r2SCAN+rVV10 predicts that F at an N vacancy near the interface of hexagonal BN with monolayer MoS2 (1.8 Å into the h-BN from interface 1) (remark: one site in one model; includes a wider rearrangement of the stack; not checked against measurements) has an energy gain on capture of a free F atom (positive if bound) without change of the charge state +1 of 4.08 eV, a binding energy (positive if bound) relative to a free F atom, Fermi level at the VBM of monolayer MoS2 of 5.53 eV and an E_b (>0 bound, free F atom reference) at midgap E_F in ML MoS2 of 4.67 eV. RPBE//r2SCAN+rVV10 predicts that the reaction SiMe3(NMe2) → SiMe3* + NMe2* (dissociative adsorption) on bare α-quartz SiO2(0001), closed by siloxane bridges (1.44 nm² cell) (remark: r2SCAN+rVV10 missed its lab check on barriers; another bond may react more easily; may be largely strain) has a barrier for the reverse reaction of 0.13 eV. RPBE on r2SCAN+rVV10 geometries gives a shorted capacitor of polar (Pca21) Hf0.5Zr0.5O2 (111) between Pt(111) electrodes (6 cation planes thick, ordered alloy, fcc Pt strained to fit the film, abrupt single-domain model, polarization counted from cubic fluorite, with 1/2 H added for each outermost cation at its top interface, at the top electrode) (remark: the same calculation in r2SCAN+rVV10 missed its lab check; an electrode reconstructed; includes any change in the interface's bonding) a switching-induced shift of the electron injection barrier (P away from minus toward the electrode) of -0.08 eV. DFT-PBEsol gives Pd5 on θ-TaN(0001) terminated by a full NH layer in place of the next N (lowest form found, unreacted with the surface) (remark: the same calculation in r2SCAN+rVV10 missed its lab check; rests on an intact structure that is metastable against reacting with the surface; an idealized termination) an energy to split into supported clusters of 3 and 2 atoms of 2.78 eV. PBE0-D3(BJ) on r2SCAN+rVV10 geometries gives one He atom in GeSe (amorphous) (remark: not checked against measurements; a learned potential made the glass) an energy of solution at the energetically preferred site (w.r.t. the free gas, negative means bound, median of 5 model cells) of 0.05 eV. LAK on r2SCAN geometries gives a Zn atom (bonded to 4 O; 2.37 Å from the defect) at interstitial H (charge -1; as a hydroxyl; nearest metals Zn at 2.4 Å, Zn at 2.4 Å, Ga at 2.8 Å, In at 2.9 Å and Ga at 3.0 Å) in a-In–Ga–Zn–O with cation ratio In:Ga:Zn = 2:1:1 (remark: such values missed their lab check; a learned potential made the glass; it may ionize in a larger cell; metals trap two of the electrons, and in HSE06 such forms are almost never as stable as charge +1) a ⁶⁷Zn NMR quadrupolar coupling parameter C_Q of 18.9 MHz. ωB97M-V//ωB97X-D3(BJ) predicts that the gas-phase dissociation VEt3(OH)⁻ → VEt3 + OH⁻ (remark: not checked against measurements) has a fragmentation energy at 0 K of 4.02 eV. PBEsol at r2SCAN's lattice predicts that the Li_Ga–Mn_Ga center in gallium mononitride (GaN) (charge 0, Cs symmetry, local vibrational mode: the 3rd highest of 7, mostly of atoms other than the defect's Li, in a phonon gap) (remark: its lab check passed, but had no case like this) has a mode frequency (harmonic) of 476 cm^-1.